HSE06 predicts that AcO4V (space group P21/c) has a calculated lowest direct bandgap of 5.42 eV.